Computed values

When a neutral O interstitial in Mo6SbS8 [R-3] (30-atom cell) is calculated with DFT-PBEsol, the density of electronic states g(E) within roughly 0.4 eV on either side of the Fermi level is 0.339 states/eV per atom.
We ran DFT-PBEsol on Se on the As site (site 2 of 2) in Ga₃NAs₂ [P3m1] (1/8 substitution) and found that its cell parameter a is 3.758 Å, its unit-cell edge length c is 9.275 Å, its mean distance between the dopant and its 4 nearest neighbours is 2.489 Å and its relative change in mean atomic volume is 0.825 %.